Computed values

HfZrO4 [I41md], neutral Cu interstitial, 24-atom cell, from the pure elements; MACE-MPA-0 (machine-learned potential); formation enthalpy: 4.7 eV
Hf2ZrAgN [P4/mmm, no. 123], neutral boron at an interstitial site (B_i), 30-atom supercell, elemental reference states; vdW-DF2 (remark: doubtful: it includes the strain energy of another functional's geometry); formation enthalpy: 0.3 eV
Cd8S3Se3Te2 [Pm, no. 6], neutral selenium vacancy (V_Se) (site 1 of 2), 32-atom supercell, elemental reference states; vdW-DF2 (remark: doubtful: it includes the strain energy of another functional's geometry); formation enthalpy: 1.4 eV
Nb3WV2C6 [Pm, no. 6], neutral niobium vacancy (Vac_Nb) (site 3 of 3), 24-atom supercell, elemental reference states; OFR2 (remark: doubtful: it includes the strain energy of another functional's geometry); formation enthalpy: 4.0 eV
Sr4BiBr5 [C2/m, no. 12], neutral bromine vacancy (V_Br) (site 2 of 3), 30-atom supercell, elemental reference states; r2SCAN+D4 (remark: doubtful: it includes the strain energy of another functional's geometry); formation enthalpy: 4.7 eV
MgNiZn11 [P-1, no. 2], neutral zinc vacancy (V_Zn) (next to 2 Mg, 1 Ni and 9 Zn), 26-atom supercell, elemental reference states; hybrid DFT (HSE06) (remark: doubtful: it includes the strain energy of another functional's geometry); formation enthalpy: 0.2 eV
CsCl-type ScPd, neutral scandium vacancy (V_Sc), 32-atom supercell, Sc-rich conditions; hybrid DFT (HSE06) (remark: doubtful: it includes the strain energy of another functional's geometry); formation enthalpy: 2.4 eV
Ti4Pt3NiGe4 [Amm2], neutral Ge vacancy (next to 4 Pt), 24-atom cell, from the pure elements; SevenNet-l3i5+D3(BJ) (machine-learned potential); formation enthalpy: 2.9 eV
Mg14NiSn [Amm2, no. 38], neutral magnesium vacancy (V_Mg) (site 1 of 7), 32-atom supercell, elemental reference states; hybrid DFT (HSE06) (remark: doubtful: it includes the strain energy of another functional's geometry); formation enthalpy: 0.8 eV
BaPtCu [P-6m2, no. 187], neutral copper vacancy (V_Cu), 24-atom supercell, elemental reference states; DFT-PBEsol; formation enthalpy: 0.5 eV
Pd4CuSn [C2/m, no. 12], neutral copper vacancy (V_Cu), 36-atom supercell, elemental reference states; hybrid DFT (HSE06) (remark: doubtful: it includes the strain energy of another functional's geometry); formation enthalpy: 1.2 eV
CoNiAl6 [R3m, no. 160], neutral aluminum vacancy (V_Al) (site 1 of 6), 32-atom supercell, elemental reference states; DFT-PBEsol; formation enthalpy: 0.8 eV
Y3ZnAl2 [P4/mmm, no. 123], neutral zinc vacancy (V_Zn), 24-atom supercell, elemental reference states; DFT-PBEsol; formation enthalpy: 1.4 eV
Ti3InN [Cmmm, no. 65], neutral nitrogen self-interstitial (N_i), 30-atom supercell, elemental reference states; r2SCAN+SOC (remark: doubtful: it includes the strain energy of another functional's geometry); formation enthalpy: -1.4 eV
Hf2CN [R3m], neutral Hf vacancy (next to 1 C and 3 N), 28-atom cell, from the pure elements; hybrid DFT (HSE06) (remark: doubtful: it includes the strain energy of another functional's geometry); formation enthalpy: 3.9 eV
Sc2In3N5 [R3m, no. 160], neutral scandium vacancy (V_Sc) (site 2 of 2), 30-atom supercell, elemental reference states; DFT (r2SCAN); formation enthalpy: 10.1 eV
CdHgZnS3 [Pmm2, no. 25], neutral cadmium antisite on the zinc site (Cd_Zn) (site 1 of 2), 24-atom supercell, elemental reference states; DFT (LDA); formation enthalpy: 0.6 eV
SrCaCuGe2Si [Fmmm], neutral Sr vacancy, 24-atom cell, from the pure elements; r2SCAN+D3(BJ); formation enthalpy: 3.8 eV
KNa2ScBr6 [R3, no. 146], neutral bromine vacancy (V_Br) (next to 1 Sc), 40-atom supercell, elemental reference states; PET-OMat-S+D3(BJ) (machine-learned potential); formation enthalpy: 3.1 eV
Sn2O3 [C2/m, no. 12], neutral oxygen vacancy (V_O) (site 1 of 3), 30-atom supercell, O-rich conditions; BLYP (remark: doubtful: it includes the strain energy of another functional's geometry); formation enthalpy: 3.3 eV
VW4Si10 [Fmmm, no. 69], neutral silicon vacancy (Vac_Si) (next to 5 Si, 1 V and 4 W), 45-atom supercell, elemental reference states; rev-vdW-DF2 (remark: doubtful: it includes the strain energy of another functional's geometry); formation enthalpy: 2.6 eV
Ta2W2MoN5 [P-6m2], neutral N vacancy (next to 3 Mo and 3 W), 40-atom cell, from the pure elements; PET-OMat-S (machine-learned potential); formation enthalpy: 0.3 eV
Cd2SSe [R3m, no. 160], neutral oxygen at an interstitial site (O_i), 48-atom supercell, elemental reference states; DFT-PBEsol; formation enthalpy: -0.1 eV
In3Sn [Pm-3m, no. 221], neutral indium vacancy (V_In), 32-atom supercell, In-rich conditions; hybrid DFT (HSE06) (remark: doubtful: it includes the strain energy of another functional's geometry); formation enthalpy: 0.2 eV